Computed values

| Crystal | Space group | System | Theory | Result |
|---|---|---|---|---|
| AgCuHgSiS4 | I-4 | (103) surface | r2SCAN+rVV10 | γ_surf 0.6 J/m² |
| Al3AsSe3 | Cm | - | an optimally tuned hybrid (PBE-based, with a spin-orbit correction) | theoretical direct–fundamental bandgap difference (optimally tuned hybrid functional) 0.00 eV |
| orthorhombic InCo2Y6 | Immm | - | r2SCAN meta-GGA | maximum local moment m_max 1.23 μB; saturation magnetization 0.02 T; absolute value of the spin polarization at EF 0.00 %; min(E_non-FM) − EFM 5 meV per magnetic atom |
| tetragonal Al2SbAs | I-42d | - | r2SCAN+rVV10 | theoretical Kane energy EP of the lowest direct interband transition 0.00 eV |
| monoclinic SnHgAg2TeS3 | Cm | - | r2SCAN+rVV10 | total magnetic moment per atom 0.0 μB/atom |
| tetragonal Al3Ga3Ta2 | P-4m2 | - | r2SCAN meta-GGA | bulk elastic modulus 145 GPa |
| GeTe | Pnma | (001) surface | r2SCAN+D4 | γ_surf 0.3 J/m² |
| orthorhombic SnGa2MgN4 | Pmn21 | - | HSE06 hybrid DFT | theoretical VBM–CBM gap 2.5 eV |
| Sc5SbTe4 | I4/m | - | r2SCAN, from the Fermi surface | average unscreened plasma frequency 4.26 eV |
| tetragonal Cd4CaO5 | I4/m | temperature: 300, mass of: Ca, mass: 112.4 | Boltzmann equation in r2SCAN, with Ca's mass set to 112.4 | orientation-averaged phonon thermal conductivity at 300 K from the Boltzmann transport equation using r²SCAN and a modified mass for one element 9.75 W m⁻¹ K⁻¹; lattice thermal conductivity along the most conductive direction at 300 K (BTE, r2SCAN, atomic mass of one element changed) 9.96 W m⁻¹ K⁻¹; minimum over directions of the lattice thermal conductivity κl at 300 K from r2SCAN Boltzmann transport with mass substitution on one element 9.33 W m⁻¹ K⁻¹; κ_lat anisotropy ratio (max/min) at 300 K from the r2SCAN phonon BTE with mass substitution on a single element 1.07; isotopically pure average lattice thermal conductivity at 300 K (r2SCAN, BTE, one element's mass changed) 9.88 W m⁻¹ K⁻¹; mean phonon Γ/ω at 300 K (r2SCAN BTE, atomic mass of one species altered) 4.78 % |
| cubic Laves phase Co2Y(3 1 1) surface | Fd-3m | - | r2SCAN meta-GGA | γ_surf 1.5 J/m² |
| orthorhombic Sc5SbSe4 | Immm | - | DFT (PBEsol) | average volume per atom 21 Å3/atom |